Computed values

When La2As in I4/mmm is calculated with r2SCAN meta-GGA, the formation energy is -1.17 eV/atom.
When ZnHfNbC in P2/m is calculated with DFT (PBEsol), the formation energy is -0.50 eV/atom.
When Cu2Te3 in R-3m is calculated with r2SCAN meta-GGA (remark: doubtful: it includes the strain energy of another functional's geometry), the formation energy is 0.03 eV/atom.
We ran DFT (PBEsol) on MnNi3Co in I4mm and found that its formation energy is 0.09 eV/atom.
When CoNiSi in P63/mmc is calculated with DFT (PBEsol), the formation energy is -0.53 eV/atom.
We ran MACE-MPA-0 (machine-learned potential) on CuAu2In2 in P-3m1 and found that its formation energy is -0.11 eV/atom.
We ran r2SCAN meta-GGA on Y2MoO6 in Ccce (remark: doubtful: it includes the strain energy of another functional's geometry) and found that its formation energy is -3.24 eV/atom.
When Ti5Ge3Se in P63/mcm is calculated with r2SCAN meta-GGA, the formation energy is -0.79 eV/atom.